Calculated properties

RPBE ΔSCF on r2SCAN+rVV10 geometries predicts that a surface Co atom (bonded to 9 Co, and to N of the adsorbate; 0.3 Å above the adsorbate-free surface's top heavy atom) beside intact adsorbed NMe3 on adsorbate-free Co (0001) facet (coverage 1.19 per nm²) (remark: its lab check passed, but had no case like this; its calibration, in a metal, may not carry over; about the mean of a spin-split line) has a Co 2p3/2 BE (vs. E_F, one-point calibration to experiment) of 778.14 eV.
r2SCAN ΔSCF on r2SCAN+rVV10 geometries gives a Co atom (bonded to 5 C and Co, and to Al of the surface) of intact adsorbed dicobalt hexacarbonyl tert-butylacetylene on clean α-Al2O3(0001) slab (coverage 0.73 per nm²) (remark: its lab check passed, but had no case like this; its calibration, in a metal, may not carry over; a bond of the surface opens; less sure, as electrons probably drifted into a level that the hole pulls down; less sure for a transition metal in a compound) a Co 2p3/2 core-level binding energy (CLBE, from the surface's pre-adsorption vacuum level, aligned to one measured peak) of 786.96 eV.
RPBE ΔSCF on r2SCAN+rVV10 geometries gives a Co atom (bonded to 4 C and Co) of intact adsorbed dicobalt hexacarbonyl tert-butylacetylene on clean NiSi(010) surface (indexed in Pnma with b as the shortest axis) (coverage 0.44 per nm²) (remark: its lab check passed, but had no case like this; the thin slab distorts; the surface is metastable, as it has a lower form; partly dissociated, with a bond stretched by over 18%; its calibration, in a metal, may not carry over; a bond of the surface opens; less sure for a transition metal in a compound) a Co 2p3/2 BE (vs. E_F, one-point calibration to experiment) of 779.78 eV.